Calculated properties

compound; space group; case; functional; remark; result
MnZr₃O; #221; -3% strain along [110], no Poisson relaxation; r2SCAN+rVV10; -; "density of states within about 0.2 eV of the Fermi level 0.699 states/eV per atom; spin polarisation near the Fermi level -29.40 %; largest spin moment on one atom 4.016 μB; energy relative to the unstrained cell 11.12 meV/atom; uniaxial stress, positive in tension -6.955 GPa"
PtNiH₆; #148; -; HSE; -; density of states within about 0.2 eV of the Fermi level 0.125 states/eV per atom
In₄CuIr; #123; -; GGA-PBEsol; -; "density of states within about 0.2 eV of the Fermi level 0.473 states/eV per atom; Drude plasma energy (mean over directions) 6.689 eV; Drude plasma energy (in the basal plane) 6.843 eV; Drude plasma energy (along c) 6.368 eV; resistivity times mean free path, ρλ (mean over directions) 10.10 10⁻¹⁶ Ω m²; resistivity times mean free path, ρλ (in the basal plane) 9.744 10⁻¹⁶ Ω m²"
Ru₃W₂Ta₄; #164; -; WC; -; density of states within about 0.2 eV of the Fermi level 0.943 states/eV per atom
Ag₅Ti; #189; -; GGA-PBEsol; -; "density of states within about 0.2 eV of the Fermi level 0.758 states/eV per atom; shear modulus (Hill average) 43.81 GPa; Young's modulus (Hill average) 117.8 GPa; elastic constant C11 204.0 GPa; elastic constant C12 109.7 GPa; elastic constant C13 75.43 GPa"
LaSrO₄; #8; -; SOGGA; doubtful: the average over energy may be far from the value at the Fermi level itself, and can even change the other way; density of states within about 0.2 eV of the Fermi level 1.116 states/eV per atom
NbV2N; C2/m; -; r2SCAN+SOC; -; "density of states within about 0.2 eV of the Fermi level 0.544 states/eV per atom; mean Fermi velocity 3.339 10⁵ m/s"
CSi₄; #166; -; GGA-PBEsol; -; density of states within about 0.2 eV of the Fermi level 0.180 states/eV per atom
Nb5W; Cmmm; -; r²SCAN; -; density of states within about 0.2 eV of the Fermi level 1.213 states/eV per atom
molybdenum; #72; -; r2SCAN+SOC; -; density of states within about 0.2 eV of the Fermi level 1.015 states/eV per atom
HfAuPtZn; F-43m; -; GGA-PBEsol; -; "density of states within about 0.2 eV of the Fermi level 0.473 states/eV per atom; mean Fermi velocity 6.916 10⁵ m/s; shear modulus (Hill average) 15.29 GPa; Young's modulus (Hill average) 44.57 GPa; Drude plasma energy (mean over directions) 6.145 eV; resistivity times mean free path, ρλ (mean over directions) 9.611 10⁻¹⁶ Ω m²"
PdBaAs; #187; -; r2SCAN-L; -; "density of states within about 0.2 eV of the Fermi level 0.657 states/eV per atom; mean Fermi velocity 4.254 10⁵ m/s"